Simulation summary

At the DFT-r2SCAN level, Ge4 K3 Na1 O6 (space group R3) shows a magnetic moment per atom of 0.0 μB/atom.
According to r²SCAN+U, Reuss's bound at 300 K, Cu3 Ge2 Nb2 O12 (space group Pn3̄) has a r2SCAN+U Reuss bulk modulus BR at 300 K of 228.7 GPa.